Simulation summary

* WSe2 monolayer on a Ru(11-20) electrode: r2SCAN+rVV10 with HSE06 band edges (remark: this method failed a lab check: a barrier's change between two contacts, against spectra) electron barrier 0.873 eV, hole barrier 0.877 eV
* Fm-3m CdF2(111) deposited on Fm-3m Rb2Se(111): r2SCAN+rVV10 work of separation 0.278 J/m², shortest distance across 2.72 Å, interface dipole 1.53 eV
* TiN(001)/YPO4(100) stack: r2SCAN+rVV10 (remark: this method failed a lab check: a work of adhesion's change between two substrates) work of separation 0.790 J/m², work of adhesion (at most twice the metal's surface energy) 0.792 J/m², contact angle 124 degrees
* Fm-3m CaS(100) deposited on P4/nmm TmOI(001): r2SCAN+rVV10 work of separation 0.351 J/m², shortest distance across 3.47 Å, interface dipole 0.452 eV